Calculations on Ag2ZnSnTe4 [I-4] (+2.25% biaxial strain in the (001) plane, other dimensions held) with LDA (remark: without LO-TO splitting) yield a highest optical phonon frequency at Γ of 170 cm⁻¹.
With r²SCAN, we obtain for GaGeO$_{3}$ [P$\bar{3}$1m, no. 162] (remark: without LO-TO splitting) a highest optical phonon frequency at Γ of 752 cm⁻¹.
With r²SCAN, we obtain for PdV2O6 [P-1] (on the lattice of CuV2O6) (remark: without LO-TO splitting) a highest optical phonon frequency at Γ of 930 cm⁻¹.
With PET-MAD-S 1.6 (machine-learned potential), we obtain for the Ti-V-Cu compound Ti$_{2}$VCu [P4$_{2}$/mmc, no. 131] (same cell size and shape as Ti$_{2}$VAu) (remark: without LO-TO splitting) a highest optical phonon frequency at Γ of 292 cm⁻¹.